DFT results

ωB97M-V//ωB97X-D3(BJ) run on gaseous FeH(CO)2, name: dicarbonylhydridoiron (remark: a ground state's spin is unsure) finished: Fe 3d character of the orbital vacated on vertical ionization = 48 %, C 2p character of the orbital vacated on vertical ionization = 18 %, H 1s character of the orbital vacated on vertical ionization = 14 %, O 2p character of the orbital vacated on vertical ionization = 11 %, Fe 4s character of the orbital vacated on vertical ionization = 4 %, √⟨r²⟩ of the orbital emptied upon vertical ionization = 1.7 angstrom
ωB97M-V//ωB97X-D3(BJ) run on gaseous Fe(C4H6)(CO)2, name: (butadiene)dicarbonyliron (remark: a ground state's spin is unsure) finished: Fe 3d character of the orbital vacated on vertical ionization = 84 %, C 2p character of the orbital vacated on vertical ionization = 9 %, O 2p character of the orbital vacated on vertical ionization = 5 %, √⟨r²⟩ of the orbital emptied upon vertical ionization = 1.2 angstrom
ωB97M-V//ωB97X-D3(BJ) run on gaseous Fe(O2CH)2, name: bis(formato)iron finished: Fe 3d character of the orbital vacated on vertical ionization = 93 %, O 2p character of the orbital vacated on vertical ionization = 4 %, √⟨r²⟩ of the orbital emptied upon vertical ionization = 0.9 angstrom
ωB97M-V//ωB97X-D3(BJ) run on gaseous FeCl2, name: iron dichloride finished: Fe 3d character of the orbital vacated on vertical ionization = 100 %, √⟨r²⟩ of the orbital emptied upon vertical ionization = 0.7 angstrom
ωB97M-V//ωB97X-D3(BJ) run on gaseous FeCp2, name: bis(cyclopentadienyl)iron finished: Fe 3d character of the orbital vacated on vertical ionization = 87 %, C 2p character of the orbital vacated on vertical ionization = 12 %, √⟨r²⟩ of the orbital emptied upon vertical ionization = 1.1 angstrom
ωB97M-V//ωB97X-D3(BJ) run on gaseous FeF(CO)3, name: tricarbonylfluoroiron (remark: a ground state's spin is unsure) finished: Fe 3d character of the orbital vacated on vertical ionization = 75 %, C 2p character of the orbital vacated on vertical ionization = 12 %, O 2p character of the orbital vacated on vertical ionization = 9 %, √⟨r²⟩ of the orbital emptied upon vertical ionization = 1.4 angstrom